- B1 lead monotelluride, +1.5% uniaxial strain along [110]: r2SCAN+SOC (remark: doubtful: the gap is so narrow that the bands may be crossed or inverted) computed smallest direct gap 0.149 eV [expt.: unstrained PbTe (rocksalt, Fm-3m): smallest direct gap = 0.32 eV (300 K, direct)]
- Ga2Al5P4As3 in R3m, on the lattice of Ga2Al5P4Sb3: rev-vdW-DF2 computed smallest direct gap 0.730 eV